First-principles data

We ran r2SCAN+rVV10 with HSE06 band edges on a Se vacancy (V_{Se}) in 3R-MoSeS in R3m and found that its emission width at 300 K (hole capture at charge -1) is 0.17 eV.
We ran r2SCAN+rVV10 on the (0001) surface of HfSe2 in R-3m (ending in Se over Hf) and found that its outer atoms move out from slab middle (Se) is 0.00 Å.
We ran r2SCAN with HSE06 band edges on interstitial O in Ge2ON2 in Cmc21 (in equilibrium with the phases into which the crystal would decompose) (remark: further charges may be stable) and found that its formation energy with Fermi level in mid gap is 3.82 eV.
When the (0 1 0) surface of FeAlO(PO4) in P21/c (outermost layer O, subsurface AlO2) is calculated with r2SCAN+U, the filled surface states above valence top is 0.77 eV and the tensile surface stress averaged over directions is 0.1 N/m.